DFT results

[DD-r2SCANH] CaTiN2 (space group Pmmn): theoretical minimum direct band gap = 1.750 eV